Computed values

According to LDA, a two-dimensional (2D) nanosheet of BiSb₃Se₂Te₄ (Cm) (2 layers) has an EA of 4.7 eV.

According to PET-OMAD-S (machine-learned potential), MgCaC₄ (Cm) has an E_f of 0.3 eV/atom.